Computed values

TASK gives a Ga-site vacancy with H added, near the interface of SiO<sub>2</sub> on the polar faces of GaN (3.3 Å into the GaN from interface 1, the Ga face, (0001), of GaN against SiO2) (remark: one site in one model; one charge is only metastable; the defect moves or rebonds away from this site; an unsure charge correction; the same calculation in HSE06 missed its lab check) a trap energy E<sub>T</sub> − E<sub>V</sub> for the +4/0 transition, with respect to the GaN valence band of -0.11 eV.